Au-Cu-Ga compound Au6Cu3Ga2 (P-1), (100) surface, 13.7-Å-thick slab by DFT-r2SCAN → calculated bandgap 0.00 eV
strontium ruthenium germanide SrRu2Ge2 (Fddd), (001) surface, 9.7-Å-thick slab by PBEsol+DMFT → calculated bandgap 0.00 eV
lithium antimonide Li3Sb (Immm) by GW (G0W0@HSE06) → calculated bandgap 1.31 eV; vs expt.: Li3Sb (α, Na3As type, P63/mmc): band gap 1.0 eV (thermal gap, approximate)
magnesium scandium sulfide MgScS2 (R-3m), (11-20) surface, 7.2-Å-thick slab by DFT-HSE06 → calculated bandgap 0.00 eV
Au-Ga-Al compound Au3Ga2Al (Pmmn), (001) surface, 10.5-Å-thick slab by DFT-HSE06 → calculated bandgap 0.00 eV
RhCo, (110) film, about 9 Å thick ({100} on the underlying cubic axes), with Al for the outermost Co by DFT-HSE06 → calculated bandgap 0.00 eV
Ti-Ta-W compound Ti4Ta4W3 (C2/m) by DFT-HSE06 → calculated bandgap 0.00 eV
cesium silver chloride Cs2AgCl7 (I4/mmm), (010) surface, 7.6-Å-thick slab by PBEsol+D3(BJ) → calculated bandgap 0.84 eV